crystal, space group, system, theory, result
In2Al3P3As2, "Cm, No. 8", -, PBEsol, computed widest gap near the Fermi level 1.269 eV; computed gap between filled and empty levels 1.269 eV
FePt4Pd4, I4/mmm, "(100) surface, 8.2 Å film", vdW-DF-cx, density of states within about 0.2 eV of the Fermi level 1.352 states/eV per atom; spin polarisation near the Fermi level -13.64 %; largest spin moment on one atom 3.251 μB